Calculations on tetragonal Sr2HfSnO6 (space group P4/mmm) (at 4.5 GPa) with RPBE yield an atomic volume of 14.0 Å^3/atom.